Computed values

We ran harmonic transition-state theory on RPBE//rev-vdW-DF2 on the reaction MoCp2* + H* → Mo(Cp)* + CpH* on Mo(110) (remark: the saddle is only one stage's, and another may be higher; DFT didn't follow the whole path) and found that its log10 of the forward rate constant in s⁻¹ (200 °C, per site at unit coverages) is -4.0, its log10 of the forward rate constant in s⁻¹ (300 °C, per site at unit coverages) is -1.0, its log10 of the forward rate constant in s⁻¹ (400 °C, per site at unit coverages) is 1.0 and its log10 of the backward rate constant in s⁻¹ (300 °C, per site at unit coverages) is 6.9.

When SiH2Cl2* → SiH2Cl* + Cl* on Si-terminated TiSi(210) (b < c < a) is calculated with harmonic transition-state theory on rev-vdW-DF2 (remark: this method missed its lab check on barriers; it probably has a faster way to split), the log10 of the forward rate constant in s⁻¹ (200 °C) is 11.3, the log10 of the forward rate constant in s⁻¹ (300 °C) is 11.5, the log10 of the forward rate constant in s⁻¹ (400 °C) is 11.7, the log10 of the backward rate constant in s⁻¹ (300 °C, per site at unit coverages) is 8.2 and the log10 of the reaction probability per collision from the gas (300 °C) is 0.0.

We ran harmonic transition-state theory on RPBE//rev-vdW-DF2 on OBO(ads) → BO(ads) + O(ads) on the Ir(111) surface and found that its log10 of the forward rate constant in s⁻¹ (200 °C) is -4.2, its log10 of the forward rate constant in s⁻¹ (300 °C) is -1.2, its log10 of the forward rate constant in s⁻¹ (400 °C) is 0.9 and its log10 of the backward rate constant in s⁻¹ (300 °C, per site at unit coverages) is 2.8.

We ran harmonic transition-state theory on optB88-vdW//rev-vdW-DF2 on the reaction Ru(Me-amd)2(CO)2* + O* → Ru(Me-amd)2(CO)* + CO2* on Ru(0001) (Me-amd: N,N'-dimethylacetamidinate) (remark: the same calculation in rev-vdW-DF2 missed its lab check on barriers; only an estimate, as no saddle converged) and found that its log10 of the forward rate constant in s⁻¹ (200 °C, per site at unit coverages) is 0.5, its log10 of the forward rate constant in s⁻¹ (300 °C, per site at unit coverages) is 2.5, its log10 of the forward rate constant in s⁻¹ (400 °C, per site at unit coverages) is 4.0 and its log10 of the backward rate constant in s⁻¹ (300 °C, per site at unit coverages) is 5.1.

When the elementary step cyclo[CCHCH(O)CHCHCH]* → cyclo[CCH(O)CHCCHCH]* + H* on the W(110) surface is calculated with harmonic transition-state theory on r²SCAN+rVV10//rev-vdW-DF2 (remark: the same calculation in rev-vdW-DF2 missed its lab check on barriers), the log10 of the forward rate constant in s⁻¹ (200 °C) is 2.5, the log10 of the forward rate constant in s⁻¹ (300 °C) is 4.4, the log10 of the forward rate constant in s⁻¹ (400 °C) is 5.7 and the log10 of the backward rate constant in s⁻¹ (300 °C, per site at unit coverages) is 4.0.

When Co(CO)3(NO)* dissociation to Co(CO)3* + NO* on CoSi2(111)-Si is calculated with harmonic transition-state theory on r²SCAN+rVV10//rev-vdW-DF2 (remark: the same calculation in rev-vdW-DF2 missed its lab check on barriers; the path may rise further; only an estimate, as no saddle converged), the log10 of the forward rate constant in s⁻¹ (200 °C) is 7.8, the log10 of the forward rate constant in s⁻¹ (300 °C) is 8.5, the log10 of the forward rate constant in s⁻¹ (400 °C) is 9.0, the log10 of the backward rate constant in s⁻¹ (300 °C, per site at unit coverages) is -2.8 and the log10 of the reaction probability per collision from the gas (300 °C) is -4.6.

We ran harmonic transition-state theory on rev-vdW-DF2 on the reaction H2* + Cl* → HCl* + H* on Al/Co-terminated CoAl(110) (remark: this method missed its lab check on barriers; only an estimate, as no saddle converged) and found that its log10 of the forward rate constant in s⁻¹ (200 °C, per site at unit coverages) is -3.0, its log10 of the forward rate constant in s⁻¹ (300 °C, per site at unit coverages) is -0.7, its log10 of the forward rate constant in s⁻¹ (400 °C, per site at unit coverages) is 0.8 and its log10 of the backward rate constant in s⁻¹ (300 °C, per site at unit coverages) is 5.8.

We ran harmonic transition-state theory on optB88-vdW//rev-vdW-DF2 on the reaction SiCl3N(C(CH3)(NCH(CH3)2))(CH(CH3)2)* → SiCl2N(C(CH3)(NCH(CH3)2))(CH(CH3)2)* + Cl* on Si-terminated NiSi2(111) (remark: the same calculation in rev-vdW-DF2 missed its lab check on barriers; a lower, chelated state may have been missed; the saddle is mainly another motion than the bond's breaking) and found that its log10 of the forward rate constant in s⁻¹ (200 °C) is 3.6, its log10 of the forward rate constant in s⁻¹ (300 °C) is 4.9 and its log10 of the forward rate constant in s⁻¹ (400 °C) is 5.8.

When CHOH* → CH* + OH* on Ni/Si-terminated NiSi(111) is calculated with harmonic transition-state theory on rev-vdW-DF2 (remark: this method missed its lab check on barriers), the log10 of the forward rate constant in s⁻¹ (200 °C) is 12.5, the log10 of the forward rate constant in s⁻¹ (300 °C) is 12.6, the log10 of the forward rate constant in s⁻¹ (400 °C) is 12.7 and the log10 of the backward rate constant in s⁻¹ (300 °C, per site at unit coverages) is -3.5.

We ran harmonic transition-state theory on RPBE//rev-vdW-DF2 on CH3NCCH2* → CH3N* + CH2C* on Al/Sc-terminated Al3Sc(111) and found that its log10 of the forward rate constant in s⁻¹ (200 °C) is 2.4, its log10 of the forward rate constant in s⁻¹ (300 °C) is 4.3, its log10 of the forward rate constant in s⁻¹ (400 °C) is 5.7, its log10 of the backward rate constant in s⁻¹ (300 °C, per site at unit coverages) is -0.8 and its log10 of the reaction probability per collision from the gas (300 °C) is -2.6.

When the reaction CH2* → CH* + H* on Si-terminated tetragonal WSi2(112) is calculated with harmonic transition-state theory on rev-vdW-DF2 (remark: this method missed its lab check on barriers; the surface itself rearranges), the log10 of the forward rate constant in s⁻¹ (200 °C) is 6.6, the log10 of the forward rate constant in s⁻¹ (300 °C) is 7.7, the log10 of the forward rate constant in s⁻¹ (400 °C) is 8.5 and the log10 of the backward rate constant in s⁻¹ (300 °C, per site at unit coverages) is 3.9.

We ran harmonic transition-state theory on RPBE//rev-vdW-DF2 on the splitting of an adsorbed NHNH molecule into 2 NH adspecies on N/Ti-terminated TiN(100) and found that its log10 of the forward rate constant in s⁻¹ (200 °C) is -0.8, its log10 of the forward rate constant in s⁻¹ (300 °C) is 1.9, its log10 of the forward rate constant in s⁻¹ (400 °C) is 3.7, its log10 of the backward rate constant in s⁻¹ (300 °C, per site at unit coverages) is -3.3 and its log10 of the reaction probability per collision from the gas (300 °C) is -4.2.

We ran harmonic transition-state theory on r²SCAN+rVV10//rev-vdW-DF2 on CH2NC* → CH2* + CN* on Al/Rh-terminated RhAl(110) (remark: the same calculation in rev-vdW-DF2 missed its lab check on barriers) and found that its log10 of the forward rate constant in s⁻¹ (200 °C) is 6.7, its log10 of the forward rate constant in s⁻¹ (300 °C) is 7.9, its log10 of the forward rate constant in s⁻¹ (400 °C) is 8.7 and its log10 of the backward rate constant in s⁻¹ (300 °C, per site at unit coverages) is 5.0.

We ran harmonic transition-state theory on optB88-vdW//rev-vdW-DF2 on the reaction Ni(Cp)* → Ni* + (Cp)* on Ni-terminated δ-Ni2Si(100) (axes b < a < c) (remark: the same calculation in rev-vdW-DF2 missed its lab check on barriers; the saddle has no imaginary mode on a rigid slab) and found that its log10 of the forward rate constant in s⁻¹ (200 °C) is 6.8, its log10 of the forward rate constant in s⁻¹ (300 °C) is 7.9, its log10 of the forward rate constant in s⁻¹ (400 °C) is 8.7 and its log10 of the backward rate constant in s⁻¹ (300 °C, per site at unit coverages) is 10.1.

We ran harmonic transition-state theory on RPBE//rev-vdW-DF2 on the reaction Cu(hfac)(vtms)* → Cu(vtms)* + hfac* on Al-terminated θ-CuAl2(001) (hfac: hexafluoroacetylacetonate, vtms: vinyltrimethylsilane, SiC5H12) (remark: the barrier may be too low, as DFT didn't follow the whole path; it probably has a faster way to split) and found that its log10 of the forward rate constant in s⁻¹ (200 °C) is 11.9, its log10 of the forward rate constant in s⁻¹ (300 °C) is 12.0, its log10 of the forward rate constant in s⁻¹ (400 °C) is 12.1 and its log10 of the reaction probability per collision from the gas (300 °C) is 0.0.

When OH_ads → H_ads + O_ads on O-precovered Rh(111), with 9.9 × 10^14 O atoms/cm² already on the surface (1.01 nm² surface supercell) is calculated with harmonic transition-state theory on r²SCAN+rVV10//rev-vdW-DF2 (remark: the same calculation in rev-vdW-DF2 missed its lab check on clean surfaces' barriers; the layer rearranges into a higher form than its reference, and a lower one may exist; the search may have missed a lower arrangement of the layer; the slab's lower magnetic state isn't used), the log10 of the forward rate constant in s⁻¹ (200 °C) is -0.3, the log10 of the forward rate constant in s⁻¹ (300 °C) is 2.1 and the log10 of the forward rate constant in s⁻¹ (400 °C) is 3.7.

We ran harmonic transition-state theory on r²SCAN+rVV10//rev-vdW-DF2 on the reaction Sc(CH3NC(CH3)NCH2)(Me-amd)* → Sc(Me-amd)* + CH3NC(CH3)NCH2* on Sc/Si-terminated ScSi(010) (axes c < a < b) (Me-amd: N,N'-dimethylacetamidinate) (remark: the same calculation in rev-vdW-DF2 missed its lab check on barriers; the program warned about an electronic state) and found that its log10 of the forward rate constant in s⁻¹ (200 °C) is -9.6, its log10 of the forward rate constant in s⁻¹ (300 °C) is -5.8, its log10 of the forward rate constant in s⁻¹ (400 °C) is -3.0 and its log10 of the backward rate constant in s⁻¹ (300 °C, per site at unit coverages) is 8.2.

When Ta(NH3)F4* dissociation to Ta(NH3)F3* + F* over ε-TaN(10-11) with N termination is calculated with harmonic transition-state theory on optB88-vdW//rev-vdW-DF2 (remark: the same calculation in rev-vdW-DF2 missed its lab check on barriers; the barrier may be too low, as DFT didn't follow the whole path), the log10 of the forward rate constant in s⁻¹ (200 °C) is 10.4, the log10 of the forward rate constant in s⁻¹ (300 °C) is 10.8, the log10 of the forward rate constant in s⁻¹ (400 °C) is 11.1 and the log10 of the backward rate constant in s⁻¹ (300 °C, per site at unit coverages) is 6.6.

We ran harmonic transition-state theory on RPBE//rev-vdW-DF2 on the reaction Mo((CH3)3CN)2(N(CH3)2)* → Mo((CH3)3CN)2* + N(CH3)2* on Si-terminated Mo3Si(110) and found that its log10 of the forward rate constant in s⁻¹ (200 °C) is 4.0, its log10 of the forward rate constant in s⁻¹ (300 °C) is 5.5, its log10 of the forward rate constant in s⁻¹ (400 °C) is 6.6 and its log10 of the backward rate constant in s⁻¹ (300 °C, per site at unit coverages) is 0.2.

We ran harmonic transition-state theory on optB88-vdW//rev-vdW-DF2 on the reaction Al(C2H5)(Cp)* → Al(C2H5)* + (Cp)* on Al-terminated γ-TiAl(110) (remark: the same calculation in rev-vdW-DF2 missed its lab check on barriers; no saddle was found on the path) and found that its log10 of the forward rate constant in s⁻¹ (200 °C) is 12.5, its log10 of the forward rate constant in s⁻¹ (300 °C) is 12.8, its log10 of the forward rate constant in s⁻¹ (400 °C) is 12.9 and its log10 of the backward rate constant in s⁻¹ (300 °C, per site at unit coverages) is 9.6.

We ran harmonic transition-state theory on optB88-vdW//rev-vdW-DF2 on CH3CH(CH3)NC(CH3)O(ads) → CH3C(CH3)NC(CH3)O(ads) + H(ads) on the Cu(111) surface (remark: the same calculation in rev-vdW-DF2 missed its lab check on barriers) and found that its log10 of the forward rate constant in s⁻¹ (200 °C) is 0.6, its log10 of the forward rate constant in s⁻¹ (300 °C) is 2.8, its log10 of the forward rate constant in s⁻¹ (400 °C) is 4.4 and its log10 of the backward rate constant in s⁻¹ (300 °C, per site at unit coverages) is 10.4.

We ran harmonic transition-state theory on rev-vdW-DF2 on the reaction Al(C2H5)Cl* → Al(C2H5)* + Cl* on Al-terminated RuAl(100) (remark: this method missed its lab check on barriers) and found that its log10 of the forward rate constant in s⁻¹ (200 °C) is 6.7, its log10 of the forward rate constant in s⁻¹ (300 °C) is 7.8, its log10 of the forward rate constant in s⁻¹ (400 °C) is 8.6 and its log10 of the backward rate constant in s⁻¹ (300 °C, per site at unit coverages) is 10.7.

We ran harmonic transition-state theory on rev-vdW-DF2 on the splitting of adsorbed CH3CHCH into adsorbed CH3CCH and one hydrogen adatom on the silicon-terminated (10-11) plane of hexagonal MoSi2 (remark: this method missed its lab check on barriers) and found that its log10 of the forward rate constant in s⁻¹ (200 °C) is 6.5, its log10 of the forward rate constant in s⁻¹ (300 °C) is 7.6, its log10 of the forward rate constant in s⁻¹ (400 °C) is 8.3 and its log10 of the backward rate constant in s⁻¹ (300 °C, per site at unit coverages) is 5.2.

When the reaction Mo((CH3)3CN)2(NH2)* → Mo((CH3)3CNH)((CH3)3CN)(NH)* on Mo/N-terminated β-Mo2N(001) is calculated with harmonic transition-state theory on r²SCAN+rVV10//rev-vdW-DF2 (remark: the same calculation in rev-vdW-DF2 missed its lab check on barriers; the program warned about an electronic state), the log10 of the forward rate constant in s⁻¹ (200 °C) is -0.1, the log10 of the forward rate constant in s⁻¹ (300 °C) is 2.3, the log10 of the forward rate constant in s⁻¹ (400 °C) is 4.0 and the log10 of the backward rate constant in s⁻¹ (300 °C) is 4.0.